Calculated properties

Li2YGaTe4 (space group I-4) | PET-OMat-S (machine-learned potential) | volume 34.2 Å³/atom
Ba₃MgO₄ (barium magnesium oxide) (space group No. 65) | rigid-ion Morse (force field) | volume 18.1 Å³/atom
BiTeF (space group No. 186), (0001) in-plane biaxial strain of -1% | HSE06 | volume 28.8 Å³/atom
intermetallic Ni₃InSn₂ (space group No. 191) | r2SCAN | volume 17.0 Å³/atom
TaWSi₂C₄ (space group No. 156) | PBEsol | volume 11.7 Å³/atom
La₂AgP₂O (space group No. 12) | MACE-MPA-0 (machine-learned potential) | volume 21.2 Å³/atom
intermetallic VAuAl (space group No. 63) | r2SCAN | volume 15.9 Å³/atom
Sc2Rh4CuPtB2 (space group I4/mmm) | r2SCAN | volume 13.7 Å³/atom
HfTiN₂O (space group No. 107) | PBEsol | volume 15.5 Å³/atom
Ba₄Mg₂PtAuSn₄ (space group No. 44) | SOGGA11 | volume 35.7 Å³/atom
FrTl₂TaO₄ (francium thallium tantalum oxide) (space group No. 121) | HSE06 | volume 23.6 Å³/atom
KBC (space group P63/mmc) | HSE06 | volume 11.5 Å³/atom
intermetallic Sc₂NiIn (space group No. 123) | r2SCAN | volume 18.9 Å³/atom
intermetallic IrAu₃ (space group No. 221) | r2SCAN | volume 16.6 Å³/atom
SrSF (space group No. 12) | PBEsol | volume 19.0 Å³/atom
intermetallic Pt₆MgAl (space group No. 225) | PET-OMat-S (machine-learned potential) | volume 15.3 Å³/atom